Computed values

At the LDA on r2SCAN+rVV10 geometries level, a polar o-phase (Pca21) ZrO$_{2}$ (001) film with 8 layers of metal ions and vacuum on both sides (polar axis c, with 2 × (O replaced by 2 F) on each face per 27 Å² cell, faces named by its polarization as cut) (remark: not checked against measurements; the film left that phase as it relaxed, and what it became depends on the search) shows a surface excess energy per unit area, averaged over the top and bottom surfaces and referenced to the crystal and free HF and H$_{2}$O at 0 K of -1.618 J m⁻², an E$_{rel}$ w.r.t. bulk monoclinic P21/c, HF(g) and H$_{2}$O(g) at 0 K of -296.8 meV per cation and a vacuum-level shift on going from the negatively to the positively polarised face of 0.00 eV.